Simulation summary

According to vdW-DF-cx, HfFeCoNi (space group Pmm2) has a density of states within about 0.2 eV of the Fermi energy of 0.945 states/eV per atom, an average Fermi velocity of 2.264 10⁵ m/s, a degree of spin polarisation around E_F of -66.57 % and a maximum spin magnetic moment on a single atom of 2.621 μB.

According to DFT (LDA), HgCdAsI (space group R3m, no. 160) has a mean atomic volume of 31.6 Å³ per atom.

At the DFT-PBEsol level, HfTiCrN₃ (space group P3m1, no. 156) (under uniaxial strain of +1.2% in the [0001] direction) shows a density of states within about 0.4 eV of the Fermi energy of 0.345 states/eV per atom, a maximum spin magnetic moment on a single atom of 2.113 μB, an E_strain of 1.359 meV per atom and a tension-positive uniaxial stress of 3.928 GPa.

According to DFT-PBEsol, fcc copper has a transverse sound velocity v_t of the polycrystalline aggregate of 2.512 km s⁻¹ and a θ_D^el of 373.6 K. Experiment gives Cu (Fm-3m) a transverse speed of sound of 2260 m/s (mean value) and a Debye temperature of 343 K (calorimetric, low temperature).

According to PBE0@PBE, an ultrathin sheet of As₄Se₃S₃ (uniaxial strain ε_xx = +4%, x ∥ shortest lattice vector) has a calculated bandgap of 3.35 eV.

According to DFT-PBEsol, chalcopyrite CGSe (pressure: 6 GPa) has a volume strain ε_V of -6.887 %.

According to PBE+U, Eu₄NaB₃N₆ (space group Im3̄m, no. 229) has an a of 7.551 Å.

According to MACE-MPA-0+D3(BJ) (machine-learned potential), Bi2O2Se (space group I4/mmm) has a lowest optical-branch frequency at the BZ center (negative for an imaginary mode) of 54.91 cm-1.